DFT results

[optB88-vdW] Sn2SSe3 (No. 164), P-3m1 chemical order, 12% hetero-pairs (remark: doubtful: it includes the strain energy of another functional's geometry): energy relative to the P3m1 order = 0.240 meV/atom
[LDA] W2S3Se (No. 187), P-6m2 chemical order, 15% hetero-pairs (remark: doubtful: it includes the strain energy of another functional's geometry): energy relative to the P3m1 order = 2.167 meV/atom
[PBEsol] TiNbVN3 (P-6m2), P-6m2 order with 14% unlike pairs (remark: doubtful: it includes the strain energy of another functional's geometry): energy relative to the P3m1 order = 1.518 meV/atom
[LAK] Zr2CN (No. 166) (remark: doubtful: it includes the strain energy of another functional's geometry): energy relative to the P3m1 order = -16.62 meV/atom